Computed values

* monoclinic ZnCdMgTeSe2 [Pm, no. 6]: r2SCAN-L (remark: doubtful: it includes the strain energy of another functional's geometry) formation energy -0.8 eV/atom
* tetragonal Ga2CdSc3 [P4/mmm, no. 123]: PET-OMAD-S (machine-learned potential) formation energy -0.5 eV/atom
* InGa2AsSb2 [P3m1]: GGA-PBEsol formation energy -0.1 eV/atom
* tetragonal yttrium orthovanadate [I41/amd, no. 141]: optB88-vdW formation energy -3.4 eV/atom
* orthorhombic Na3Cs3H4F2 [Amm2, no. 38]: GGA-PBEsol formation energy -0.9 eV/atom
* rhombohedral Sc2NS [R3m, no. 160]: r2SCAN+SOC formation energy -2.1 eV/atom
* rhombohedral TaTiCN [R-3m, no. 166]: r²SCAN formation energy -1.2 eV/atom
* orthorhombic Ga2AlInSb4 [Amm2, no. 38]: PET-OMAD-S (machine-learned potential) formation energy -0.1 eV/atom
* tetragonal Ru2LiB2 [P4/mbm, no. 127]: MACE-MPA-0 (machine-learned potential) formation energy -0.4 eV/atom
* Ga5N3As2 [R3m]: PET-OMat-S (machine-learned potential) formation energy -0.1 eV/atom
* hexagonal Ru4C2SSe [P-6m2, no. 187]: r²SCAN formation energy 0.3 eV/atom
* trigonal PbGe5Si2 [P3m1, no. 156]: r²SCAN formation energy 0.1 eV/atom
* Au3Sn4 [C2/m]: r²SCAN formation energy -0.1 eV/atom
* monoclinic SnPbMg2Se4 [P2/m, no. 10]: GGA-PBEsol formation energy -0.8 eV/atom
* orthorhombic Ag3Zr6TiHf2 [Cmmm, no. 65]: r²SCAN formation energy -0.1 eV/atom
* tetragonal AgPtRhNb [I-4m2, no. 119]: GGA-PBEsol formation energy -0.4 eV/atom
* rhombohedral HgBa2O3 [R-3m, no. 166]: MACE-MPA-0 (machine-learned potential) formation energy -2.0 eV/atom
* BaCuPF [P4/nmm]: r2SCAN+rVV10 formation energy -2.0 eV/atom
* Ta4Nb2Mo5W [I4/mmm]: r2SCAN+SOC (remark: doubtful: it includes the strain energy of another functional's geometry) formation energy -0.2 eV/atom
* tetragonal CuAu2Ta [P4mm, no. 99]: GGA-PBEsol formation energy 0.0 eV/atom
* monoclinic ZnKSO4F [C2/c, no. 15]: PBEsol+D3 formation energy -1.9 eV/atom
* Ba2ZnAsSb [P21/m]: r²SCAN formation energy -1.1 eV/atom
* monoclinic strontium aluminate [C2, no. 5]: r²SCAN formation energy -3.3 eV/atom; vs measured: SrAl2O4 (α, P21): formation enthalpy = -2338.9 kJ/mol (298 K)
* monoclinic BeBaSiO4 [Cm, no. 8]: GGA-PBEsol formation energy -3.0 eV/atom